Computed values

- pristine Ru(0001), reaction MoO2Cl2 → MoOCl2* + O* at a full inhibitor layer of ethanol (bound by EtOH → C2H5O* + ½ H2; 5.7 per nm²), less one molecule per cell,, 10 Pa gas pressure, 1.57 nm² cell: transition-state theory on r2SCAN+rVV10 (remark: not checked against measurements; from a constrained structure, not a true saddle; the inhibitors move aside, over an unknown barrier; the rate leaves out the wait in a deeper state, so may be far too fast; the top may be a constrained point on the way into the layer; with estimated vibrations) log10 kr (reverse reaction, kr in s⁻¹) at 400 °C -5.1, decadic logarithm of the reaction probability per incident molecule at 400 °C -0.7
- reactant complex of the gas-phase reaction Al(CH3CH(CH3)O)(CH3)2 + Si(O)(OSiH3)2 → Al(OSi(OSiH3)2(OCH(CH3)2))(CH3)2, singlet; second reactant: a molecular model of a silanone, which is an Si=O; surface modeled: silica: ωB97X-D3(BJ) distance between the Al and O atoms whose bond is broken in the reaction 1.88 Å, Mayer bond order of the reaction's scissile Al–O bond 0.56, aluminum–oxygen distance for the bond that the reaction forms 3.87 Å, Mayer bond order of the new Al–O bond made by the reaction 0.00, silicon–oxygen distance for the bond that the reaction forms 1.72 Å, Mayer bond order of the new Si–O bond made by the reaction 0.79
- H-covered Si(100) at 6.8 H atoms/nm², starting from the clean p(2×2) buckled-dimer surface, reaction H(g) → H(surface), cell area 1.18 nm²: HSE06//r2SCAN+rVV10 (remark: r2SCAN+rVV10 missed its lab check on metals) mean ΔE_rxn from zero up to this coverage -3.35 eV
- loss of one H atom from adsorbed CH₃C(CH₂)O to the Mo(110) surface, leaving CH₃C(CH)O* and H*: r2SCAN+rVV10//rev-vdW-DF2 (remark: the same calculation in rev-vdW-DF2 missed its lab check) activation energy (Ea) relative to the adsorbed reactant state 0.46 eV
- α-quartz SiO₂, V_Si-Liᵢ complex, charge -2, spin 1/2, about C1 symmetry, nucleus: Si with 4 O at 1.61 to 1.62 Å, 4.21 Å from the atom with the most spin: r2SCAN on HSE06 geometries (remark: HSE06, which gave the structure, may spread the hole too far) local spin population from Voronoi analysis 0.001 electrons
- amorphous In-Zn oxide (In:Zn = 1:1), O atom (bonded to 3 In and 1 Zn at 1.93 to 2.30 Å), defect-free, quenched sample 1: r2SCAN with semicore states (remark: such values missed their lab check; a learned potential made the glass) ¹⁷O quadrupole coupling constant (C_Q) -2.37 MHz
- Rh (#225), under (111)[1̄1̄2] shear, all other stress components relaxed: PBEsol τ_true at shear strain γ = 1.4% 2.17 GPa, τ_true at shear strain γ = 3.5% 5.48 GPa, τ_true at shear strain γ = 7% 10.9 GPa, τ_true at shear strain γ = 10.5% 15.9 GPa, τ_true at shear strain γ = 14% 19.8 GPa, τ_true at shear strain γ = 17.5% 21.8 GPa
- monoclinic HfO₂, point defect Ru_Hf, charge +1, spin 3/2, about C1 symmetry, nucleus: Ru with 6 O at 1.87 to 2.06 Å, part of the defect and with the most spin: PBEsol on HSE06 geometries (remark: not checked against measurements) quadrupolar coupling constant of ruthenium-101 49.9 MHz
- the gas-phase dissociative ionization e⁻ + SnF2(OH) → SnF2 + OH⁺ + 2 e⁻: ωB97M-V//ωB97X-D3(BJ) (remark: not checked against measurements) 0 K thermochemical threshold energy 14.55 eV
- otherwise H-covered Si(001)-(2×1) with SB steps (nonrebonded), reaction Br* + H* → HBr(g) (recombinative desorption) at two neighbouring atoms of a step's edge (Ge-Br and Ge-H), surface supercell of 4.73 nm²: HSE06-D3(BJ)//r2SCAN+rVV10 with a CCSD(T) cluster correction (remark: r2SCAN+rVV10 missed its lab check on barriers; a spin crossing wasn't calculated; a state with two lone dangling bonds may have a lower, spin-polarized form; the saddle may be that of another motion) activation barrier 2.67 eV, ΔE‡_rev (adsorbed products) 0.03 eV
- Ti(N(CH3)2)2 adsorbed on Si-terminated TiSi(210) (axes b < c < a): rev-vdW-DF2 nearest surface Si distance from adsorbate Ti 2.40 Å, nearest-neighbor distance from adsorbate Ti to surface Ti 2.86 Å, nearest surface Ti distance from adsorbate N 2.22 Å, longest titanium-carbon bond length in the adsorbate 2.50 Å, longest titanium-nitrogen bond length in the adsorbate 2.08 Å, longest carbon-nitrogen bond length in the adsorbate 1.47 Å
- Ge_Ga defect near the interface between amorphous HfO₂ and the amorphous InGa₃Zn₂O₈ beneath it, 3.3 Å deep in a-InGa₃Zn₂O₈, measured from interface 1: TASK (remark: one site in one model; shallow levels aren't counted; includes a wider rearrangement of the stack) thermodynamically stable charge state for all Fermi levels in the gap of amorphous InGa₃Zn₂O₈ 1 e